Simulation summary

With PBEsol, we obtain for LaAuInGa2 in Imm2 a ΔE$_f$ of -0.63 eV atom⁻¹. With HSE06, we obtain for ordered Hf$_{0.25}$Ti$_{0.75}$As$_{0.5}$P$_{0.5}$ in P3m1, no. 156 (remark: doubtful: it includes the strain energy of another functional's geometry) a ΔE$_f$ of -1.26 eV atom⁻¹. Calculations on Ag2TeSeS in Cm, #8 with r2SCAN yield a ΔE$_f$ of -0.03 eV atom⁻¹. Calculations on Mn$_3$B$_4$ in Immm, no. 71 with PET-OMat-S (machine-learned potential) yield a ΔE$_f$ of -0.44 eV atom⁻¹. As measured, Mn3B4 (Immm) has a formation enthalpy of -236.4 kJ/mol, or -0.35 eV/atom (orthorhombic, 298 K).